First-principles data

Calculations on C14H16CuN8O10 [P-1] with r²SCAN+rVV10 yield an n-type DOS effective mass of 4.7 m0, a CB effective density of states at 300 K of 2.6e+20 cm⁻³, an energy of the next same-spin conduction band above the lowest conduction band of 0.65 eV, an energy separation to the opposite-spin conduction band minimum of 0.73 eV, a hole effective mass of 4.5 m0 and a mdh* of 4.4 m0.
Calculations on Cu2(HF)2(HF2)F2 [C2/c] with DFT-r2SCAN yield an n-type DOS effective mass of 17 m0, a CB effective density of states at 300 K of 1.8e+21 cm⁻³, an energy of the next same-spin conduction band above the lowest conduction band of 0.00 eV, an energy separation to the opposite-spin conduction band minimum of 1.89 eV, a hole effective mass of 28 m0 and a mdh* of 12 m0.
Calculations on BaGeAs2 [C2/c] with r²SCAN+rVV10 yield an n-type DOS effective mass of 0.79 m0, a CB effective density of states at 300 K of 1.8e+19 cm⁻³, an energy of the next conduction band above the lowest one of 0.00 eV, a hole effective mass of 0.87 m0, a mdh* of 2.6 m0 and an effective valence band density of states (300 K) of 1.1e+20 cm⁻³.
Calculations on radium yttrium tungsten oxide (Ra2YWO6) [R-3m] with r²SCAN+U yield an n-type DOS effective mass of 2.0 m0, a CB effective density of states at 300 K of 6.9e+19 cm⁻³, an energy of the next same-spin conduction band above the lowest conduction band of 0.00 eV, a hole effective mass of 3.7 m0, a mdh* of 6.2 m0 and an effective valence band density of states (300 K) of 3.9e+20 cm⁻³.
With DFT-r2SCAN, we obtain for Na2CeSbS4 [P2/m] an n-type DOS effective mass of 0.80 m0, a CB effective density of states at 300 K of 1.8e+19 cm⁻³, an energy of the next same-spin conduction band above the lowest conduction band of 0.39 eV, a mdh* of 26 m0, an effective valence band density of states (300 K) of 3.3e+21 cm⁻³ and an energy separation to the next valence band of the same spin of 1.10 eV.
Calculations on francium sodium iridium fluoride (Fr2NaIrF6) [Fm-3m] with DFT-r2SCAN yield an n-type DOS effective mass of 3.8 m0, a CB effective density of states at 300 K of 1.9e+20 cm⁻³, an energy of the next conduction band above the lowest one of 0.34 eV, a hole effective mass of 26 m0, a mdh* of 43 m0 and an effective valence band density of states (300 K) of 7.1e+21 cm⁻³.
Calculations on C24H22Cl2CoN6O2 [P-1] with r²SCAN+rVV10 yield an n-type DOS effective mass of 8.7 m0, a CB effective density of states at 300 K of 6.5e+20 cm⁻³, an energy of the next same-spin conduction band above the lowest conduction band of 0.48 eV, an energy separation to the opposite-spin conduction band minimum of 0.53 eV, a mdh* of 13 m0 and an effective valence band density of states (300 K) of 1.2e+21 cm⁻³.
With r²SCAN+rVV10, we obtain for potassium tin iodide (K2SnI4) [Cmmm] an n-type DOS effective mass of 1.9 m0, a CB effective density of states at 300 K of 6.5e+19 cm⁻³, an energy of the next conduction band above the lowest one of 0.68 eV, a hole effective mass of 2.3 m0, a mdh* of 9.5 m0 and an effective valence band density of states (300 K) of 7.3e+20 cm⁻³.
Calculations on C9H6OS [Pc] with r²SCAN+rVV10 yield an n-type DOS effective mass of 6.5 m0, a CB effective density of states at 300 K of 4.1e+20 cm⁻³, an energy of the next conduction band above the lowest one of 0.00 eV, a hole effective mass of 4.9 m0, a mdh* of 3.9 m0 and an effective valence band density of states (300 K) of 1.9e+20 cm⁻³.
With DFT-r2SCAN, we obtain for Li3In2(PO4)3 [R-3] an n-type DOS effective mass of 0.57 m0, a CB effective density of states at 300 K of 1.1e+19 cm⁻³, an energy of the next conduction band above the lowest one of 1.15 eV, a hole effective mass of 10 m0, a mdh* of 15 m0 and an effective valence band density of states (300 K) of 1.4e+21 cm⁻³.
Calculations on barium aluminum oxide (BaAl4O7) [Pnma] with DFT-r2SCAN yield an n-type DOS effective mass of 0.42 m0, a CB effective density of states at 300 K of 6.9e+18 cm⁻³, an energy of the next conduction band above the lowest one of 1.07 eV, a hole effective mass of 9.0 m0, a mdh* of 12 m0 and an effective valence band density of states (300 K) of 1.1e+21 cm⁻³.
Calculations on lutetium silver selenide (LuAgSe2) [P2_12_12_1] with DFT-r2SCAN yield an n-type DOS effective mass of 1.1 m0, a CB effective density of states at 300 K of 2.8e+19 cm⁻³, an energy of the next conduction band above the lowest one of 0.01 eV, a hole effective mass of 0.62 m0, a mdh* of 0.63 m0 and an effective valence band density of states (300 K) of 1.3e+19 cm⁻³.